Computed values

crystal & symmetry & theory & remark & result \\
\hline
Y₇Ir₁₆SbO₄₈ & P3̄1m, trigonal & r2SCAN meta-GGA & - & largest local moment 0.61 μ_B; Js 0.00 T; energy of the lowest non-ferromagnetic order relative to the ferromagnetic state -8 meV per magnetic atom \\
Ti5Re3Ru & P3m1 & r2SCAN meta-GGA & the magnetic order is undecided & largest local moment 0.39 μ_B; Js 0.00 T; unsigned degree of spin polarisation at EF 0.00 %; energy of the lowest non-ferromagnetic order relative to the ferromagnetic state -3 meV per magnetic atom \\